Compound, Symmetry, Case, Theory, Remark, Surface formation energy [J/m^2]
Mg4In3, P6_3/m, "(0001)-oriented surface, 10.6 Å slab", PET-OMat-S (machine-learned potential), -, 0.37
TaFeB4, P6/mmm, "(11-20)-oriented surface, 7.7 Å slab", r2SCAN+rVV10, doubtful: it includes the strain energy of another functional's geometry, 2.77
BaAg4Sb2, P42/mnm, "(100) surface, 12.7 Å film", vdW-DF2, doubtful: it includes the strain energy of another functional's geometry, 0.60
iridium diboride, Pmmn, "(100)-oriented surface, 7.8 Å slab", MS-PBEl, -, 1.99
PuOsB4, Cmmm, "(010)-oriented surface, 14.1 Å slab", DFT-LDA, not the ground state, 3.14
BaAu2GaAl, P4/nmm, "(100) surface, 9.2 Å film", r2SCAN+SOC, doubtful: it includes the strain energy of another functional's geometry, 0.79
WCo3Al2, P4/mmm, "(110)-oriented surface, 7.7 Å slab", optPBE-vdW, doubtful: it includes the strain energy of another functional's geometry, 2.55
TiRuSi, Pnma, "(010) surface, 7.9 Å film", DFT (PBEsol), -, 2.74
Pt2NiCu3, C2/m, "(100) surface, 7.8 Å film", HSE12s, doubtful: it includes the strain energy of another functional's geometry, 1.74
VMo2, Cmcm, "(010)-oriented surface, 19.5 Å slab", PET-OMAD-S (machine-learned potential), -, 3.03
LuNbO4, C2/m, "(110) surface, 11.3 Å film", N12, doubtful: it includes the strain energy of another functional's geometry, 0.56
Cr4AlGeC2, P-6m2, "(11-20)-oriented surface, 4.3 Å slab", r2SCAN meta-GGA, doubtful: the reference from which the result counts may be unsound, 1.89
SrCa2Au, P4mm, "(110)-oriented surface, 10.6 Å slab", PET-MAD-S 1.6 (machine-learned potential), -, 0.54
LiScIrSb, F-43m, "(110)-oriented surface, 6.8 Å slab", r2SCAN+D3(BJ)-ATM, -, 1.36
Co4PdNi, P-6m2, "(11-20)-oriented surface, 3.8 Å slab", DFT (PBEsol), -, 2.59
ScAuSi, P-6m2, "(11-20)-oriented surface, 4.2 Å slab", r2SCAN meta-GGA, -, 1.55